First-principles data

crystal; symmetry; system; functional; mean phonon thermal conductivity κ_ph at 300 K from the Peierls-Boltzmann equation with a learned interatomic potential [W/m-K]; κ_ph at 300 K along the most thermally conductive direction, from the BTE using a machine learning potential (MLP) [W/m-K]; phonon thermal conductivity κ_ph in the direction where it is lowest, from the Boltzmann equation with an ML potential at 300 K [W/m-K]; κ_L,max/κ_L,min at 300 K (MLIP, BTE); orientation-averaged phonon thermal conductivity at 300 K excluding phonon-isotope scattering (BTE with MLIP force constants) [W/m-K]; average phonon linewidth-to-frequency ratio at 300 K from the Boltzmann transport equation with a machine-learned interatomic potential [%]
Cs2NaPO4; P21/m, no. 11; temperature: 300; Boltzmann equation in PET-MAD, on a structure that the potential relaxed and DFT didn't; 0.93; 1.11; 0.72; 1.54; 0.93; 5.3